Calculated properties

Within PBE+D3(BJ), ZrTiN2I2 (space group Pmm2) (-0.8% [100] uniaxial strain) is found to have a calculated electronic band gap of 0.38 eV.

In2PCl (space group P-6m2) was studied in r²SCAN, where its calculated electronic band gap equals 0.90 eV.

Within PBE+SOC, a 2D sheet of InSbSTe2 is found to have a calculated electronic band gap of 0.25 eV.

WHfO4 (space group I-4m2) (at 5 GPa) was studied in PW91, where its calculated electronic band gap equals 0.00 eV.